{"compound": "Rh(Me-amd)(CO) + H2O → RhH(Me-amd)(OH)(CO) (oxidative addition, gas phase)", "system": "Me-amd: N,N'-dimethylacetamidinate", "method": "ωB97M-V//ωB97X-D3(BJ)", "remark": "this method missed its lab check on transition metals' reaction enthalpies", "reaction enthalpy at 298 K [kJ/mol]": -27.8, "Gibbs energy of reaction at 100 °C and 1 bar [kJ/mol]": 29.1, "Gibbs energy of reaction at 200 °C and 1 bar [kJ/mol]": 44.4, "Gibbs energy of reaction at 300 °C and 1 bar [kJ/mol]": 59.5, "Gibbs energy of reaction at 400 °C and 1 bar [kJ/mol]": 74.3}
{"compound": "gas-phase reaction TeH(NCO) → Te + HNCO", "method": "PBE0-D3(BJ)", "remark": "not checked against measurements; spin-orbit coupling is treated only roughly", "reaction enthalpy at 298 K [kJ/mol]": 53.9, "reaction entropy at 298 K and 1 bar [J/(mol K)]": 107}
{"compound": "homogeneous gas-phase silylation step GeH4 + SiH4 → GeH3SiH3 + H2", "method": "r2SCAN-D4//ωB97X-D3(BJ)", "remark": "not checked against measurements", "reaction enthalpy at 298 K [kJ/mol]": -6.2}
{"compound": "the gas-phase reaction CH3CH2OH + SiCl(OSiH3)3 → HCl + Si(OSiH3)3(OCH2CH3)", "system": "second reactant: a molecular model of a chloride; surface modeled: silica", "method": "r2SCAN-D4//ωB97X-D3(BJ)", "remark": "not checked against measurements", "reaction enthalpy at 298 K [kJ/mol]": -19.7}
{"compound": "the gas-phase reaction AlH2(acac) → AlH2 + acac", "system": "acac: acetylacetonate", "method": "CCSD(T)//PBE0-D3(BJ)", "remark": "not checked against measurements", "reaction enthalpy at 298 K [kJ/mol]": 571.2}
{"compound": "gas-phase reaction LuEt3 → LuHEt2 + C2H4", "method": "r2SCAN-D4//PBE0-D3(BJ)", "remark": "not checked against measurements", "reaction enthalpy at 298 K [kJ/mol]": 127.3}
{"compound": "the gas-phase reaction CH3NHCHCH2 → CH2CHNH + CH3", "method": "ωB97M(2)//PBE0-D3(BJ)", "reaction enthalpy at 298 K [kJ/mol]": 304.8}
{"compound": "the gas-phase reaction SiF4 → SiF3 + F", "method": "CCSD(T)//PBE0-D3(BJ)", "reaction enthalpy at 298 K [kJ/mol]": 686.8}